Q: What does DFT-r2SCAN give for CoPt3GeSi3 (Pm) (-2.4% biaxial strain in the (010) plane)?
A: The calculated bandgap energy is 0.00 eV.

Q: What does DFT-PBEsol give for chromium titanium aluminum carbide (TiCr2AlC2) (P63/mmc, #194) (+2.25% shear strain between [11-20] and [0001])?
A: The calculated bandgap energy is 0.00 eV.

Task: estimate the DFT-HSE06 result for Rh2V3 (C2/c, #15).
Answer: calculated bandgap energy 0.00 eV

Task: estimate the DFT-HSE06 result for a freestanding sheet of Hf4Se10Zr (+0.75% biaxial strain in its plane).
Answer: calculated bandgap energy 1.46 eV